Calculated properties

compound, space group, system, method, remark, result
rhombohedral La3Au3SbP2H3, #146, -, DFT-LDA, -, volume 17.8 Å³ per atom
monoclinic Li3Cr2MoO6, #12, -, DFT (PBEsol), doubtful, ΔHf -2.00 eV/atom
tetragonal BaRuAs, #129, +2% equibiaxial strain in (001), r2SCAN meta-GGA, -, lowest Γ-point phonon frequency excluding acoustic modes (imaginary reported as negative) 62.01 cm-1
rhombohedral GaAsO3, #160, -, DD-RSH-CAM+SOC, -, calculated minimum vertical band gap 7.016 eV